Computed values

ordered Ge0.25Si0.75O2 (No. 12) | SevenNet-0+D3(BJ) (machine-learned potential) | volume per atom 8.3 A^3/atom
Ga8Te4Se3S (P3m1) | PET-OMat-S+D3(BJ) (machine-learned potential) | volume per atom 26.8 A^3/atom
Ti4Ni4SnGeSi2 (Pm) | DFT-PBEsol | volume per atom 13.8 A^3/atom
rock-salt ScC (No. 225) | DFT (r2SCAN) | volume per atom 12.8 A^3/atom
Fe2CoNi (Pmmm) | EAM (force field) | volume per atom 11.4 A^3/atom
ordered Mg0.5CdZn0.5SO (No. 38) | DFT-PBE | volume per atom 19.6 A^3/atom
Nb6Si2CN3 (No. 38) | DFT (r2SCAN) | volume per atom 13.1 A^3/atom
Zr3ScB2C4 (No. 38) | DFT (r2SCAN) | volume per atom 12.0 A^3/atom